CdI2-type hafnium disulfide; PET-OMAD-S+D3(BJ) (machine-learned potential); volume 20 Å³/atom
Al7AgCa2 [P4mm, No. 99]; BLYP; formation energy -0.4 eV/atom
ZrNaKCl6 [I-4, No. 82]; AM05 (remark: doubtful); mean electron effective mass 2.56 m_e
WTa5 [P-3m1, No. 164]; EAM (force field); lowest optical phonon at the zone centre (negative if imaginary) 96.16 cm⁻¹
BaZrAsPO8 [Cm], -1.6% biaxial strain in the (001) plane; r²SCAN; energy relative to the unstrained cell 3.073 meV/atom; mean in-plane stress, positive in tension -2.000 GPa
MoSeTe [R3m]; vdW-DF-cx; theoretical band gap 0.6 eV
Ta2TiVC4 [Pmm2]; r²SCAN; volume 11 Å³/atom
Bi2Te3-type indium(III) telluride, +4.5% axial strain in the [11-20] direction; optB88-vdW (remark: doubtful: the result may owe much to the strain of another method's geometry); density of states within about 0.2 eV of the Fermi level 0.311 states/eV per atom
Cs3F2I [P-3m1, No. 164]; WC; volume 34 Å³/atom
AlSc2N3 [Pmmn, No. 59]; r²SCAN (remark: without LO-TO splitting); highest zone-center phonon frequency 735 cm-1
Zn3Ta [Pm-3m, No. 221]; DFT-LDA; density of states within about 0.2 eV of the Fermi level 0.301 states/eV per atom; mean Fermi velocity 6.115 10⁵ m/s
MgInAlTe4 [I-4], +2% uniaxial strain along [100], other dimensions held; r²SCAN; energy relative to the unstrained cell 1.633 meV/atom; uniaxial stress, positive in tension 0.756 GPa